Computed values

- SrRu0.5Hf0.5O3 (I4/mcm, #140), random solid solution: r2SCAN (remark: The cell didn't keep the structure that is given, since the atoms of one kind of site moved 0.26 Å together, so its values are those of a distorted form) mean Hf–O bond distance in the given structure 2.06 angstrom, mean Ru–O bond distance in the given structure 2.00 angstrom
- orthorhombic Cu2HgSiS4 (Pmn2_1, #31), sulfur vacancy, 2a (0, 0.36, 0.09), allowed μi giving the lowest defect ΔHf: r2SCAN with HSE06 band edges formation energy E_f of the defect with charge 0 for a Fermi level at the top of the valence band 1.33 eV, formation energy E_f of the defect with charge -1 for a Fermi level at the top of the valence band 2.85 eV, formation energy E_f of the defect with charge -2 for a Fermi level at the top of the valence band 4.69 eV
- Cd3ZnSe4 (P-43m), Zn on Cd's site, in the growth that favours it most: r2SCAN+rVV10 with HSE06 band edges formation energy E_f of the defect with charge 0 for a Fermi level at the top of the valence band 0.04 eV
- Rb6HgSe4 (P63mc), (10-10) surface, ending in Rb over 2 Rb: r2SCAN+rVV10 outward displacement of the outermost Rb atoms relative to the slab centre -0.26 angstrom
- kesterite-type Ag2ZnGeS4, antisite zinc on the silver sublattice, 2a (0, 0, 0), allowed μi giving the lowest defect ΔHf: r2SCAN with HSE06 band edges (remark: further charges may be stable) formation energy E_f of the defect with charge +1 for a Fermi level at the top of the valence band -0.69 eV, formation energy E_f of the defect with charge -1 for a Fermi level at the top of the valence band 3.49 eV, formation energy E_f of the defect with charge -2 for a Fermi level at the top of the valence band 6.03 eV, formation energy E_f of the defect with charge -3 for a Fermi level at the top of the valence band 8.38 eV
- monoclinic ReOF4 (rhenium(VI) oxytetrafluoride) (C2/c, #15), (001)-oriented surface, F (out of ReF2) termination above O, F, Re, 2 F, F, F, ReF (out of ReF2), F, O, O, F, ReF2, O, F, F, Re, F, 2 F, 2 F, F, Re, F, F, O, ReF2 and F, from the bulk band edges: r2SCAN+rVV10 E_vac − E_CBM 5.37 eV
- tetragonal MgIn2SnAs4 (I-42m, #121), antisite tin on the indium sublattice, in the growth environment that most promotes this defect: r2SCAN+rVV10 with HSE06 band edges formation energy for EF in the middle of the band gap -0.16 eV
- orthorhombic MgBeO2 (Pna2_1, #33), native beryllium interstitial, in the growth environment that most promotes this defect: r2SCAN with HSE06 band edges (remark: further charges may be stable) formation energy for EF in the middle of the band gap 0.74 eV